Simulation summary

Within HISS, the (10-11) surface of CuCo (R-3m, No. 166) (film 4.3 angstroms in thickness) (remark: doubtful: the cells may be in different spin or electronic states, so their differences needn't come from the stated change) is found to have a density of states within about 0.2 eV of the Fermi level of 0.248 states/eV per atom and a spin polarisation near the Fermi level of -9.82 %.
Within PBEsol+DMFT, Ag4MnCoAl2S8 (C2) is found to have a largest lasting moment of a d shell in the paramagnet of 4.321 μB and a largest instantaneous moment of a d shell of 4.391 μB.
Within r2SCAN, Au substituting for Cd (site 3 of 4) in Cd4Zn2S3Te3 (P1) (1 in 8) is found to have a substitution energy of 2.14 eV.
Within HSE06, the (100) surface of WV2Si2 (P4/mbm, No. 127) (film 16.1 angstroms in thickness) is found to have a density of states within about 0.2 eV of the Fermi level of 0.397 states/eV per atom.